At the r2SCAN level, TaNbFe₄ in F-43m, no. 216 shows a minimum Fe–Fe interatomic distance of 2.43 Å, a Nb–Fe nearest-neighbor distance of 2.85 Å and a Ta–Fe nearest-neighbor distance of 2.85 Å.
According to r2SCAN, Mg₂Au₅Al in Pbam, no. 55 has an Au–Al nearest-neighbor distance of 2.65 Å and a Mg–Au nearest-neighbor distance of 2.81 Å.
At the r2SCAN level, Y₂PtCuAl₄ in Amm2, no. 38 shows a Cu–Al nearest-neighbor distance of 2.52 Å, a Pt–Al nearest-neighbor distance of 2.56 Å, an Y–Cu nearest-neighbor distance of 2.87 Å and an Y–Pt nearest-neighbor distance of 2.89 Å.
According to r2SCAN, La₂CoPt₃As₄ in P-4m2, no. 115 has a Pt–As nearest-neighbor distance of 2.50 Å, a Co–As nearest-neighbor distance of 2.55 Å and a La–Co nearest-neighbor distance of 3.29 Å.
According to r2SCAN+rVV10, KAgCu₂Cl₄ in I222, no. 23 has a Cu–Cl nearest-neighbor distance of 2.14 Å, an Ag–Cl nearest-neighbor distance of 2.61 Å and a K–Cl nearest-neighbor distance of 3.19 Å.
According to r2SCAN+rVV10, empressite (AgTe) has an Ag–Te nearest-neighbor distance of 2.79 Å.
At the r2SCAN level, RbCrVS₃ in P2₁/m, no. 11 shows a V–S nearest-neighbor distance of 2.35 Å, a Cr–S nearest-neighbor distance of 2.40 Å and a Rb–S nearest-neighbor distance of 3.28 Å.
At the r2SCAN level, La₆Ir₃Au in P2₁/m, no. 11 shows a La–Ir nearest-neighbor distance of 2.81 Å and a La–Au nearest-neighbor distance of 3.20 Å.
At the r2SCAN level, Sc₂Pt₂InAl₃ in Cm, no. 8 shows a Pt–Al nearest-neighbor distance of 2.50 Å, a Pt–In nearest-neighbor distance of 2.71 Å and a Sc–Pt nearest-neighbor distance of 2.72 Å.
At the r2SCAN level, ScPt₂Sn in Cmcm, no. 63 shows a Pt–Sn nearest-neighbor distance of 2.73 Å and a Sc–Pt nearest-neighbor distance of 2.80 Å.
According to r2SCAN, Sc₂VC₃ in Pbam, no. 55 has a minimum C–C interatomic distance of 1.51 Å, a V–C nearest-neighbor distance of 2.01 Å and a Sc–C nearest-neighbor distance of 2.24 Å.
At the r2SCAN+rVV10 level, LiHI₃ in P-1, no. 2 shows a H–I nearest-neighbor distance of 1.67 Å and a Li–I nearest-neighbor distance of 2.79 Å.
At the r2SCAN+rVV10 level, TiH₂Te₂ in C2/m, no. 12 shows a minimum H–H interatomic distance of 0.75 Å and a Ti–Te nearest-neighbor distance of 2.77 Å.
According to r2SCAN+rVV10, ZrSn2F8 in C2/m has a Zr–F nearest-neighbor distance of 2.02 Å and a Sn–F nearest-neighbor distance of 2.09 Å.
According to r2SCAN+U, LiBaCeBr₆ in P-31c, no. 163 has a Li–Br nearest-neighbor distance of 2.78 Å, a Ce–Br nearest-neighbor distance of 2.92 Å and a Ba–Br nearest-neighbor distance of 3.24 Å.
At the r2SCAN+U level, Ba3Cr2NbO9 in P-3m1 shows a Cr–O nearest-neighbor distance of 1.96 Å, a Nb–O nearest-neighbor distance of 2.00 Å and a Ba–O nearest-neighbor distance of 2.79 Å.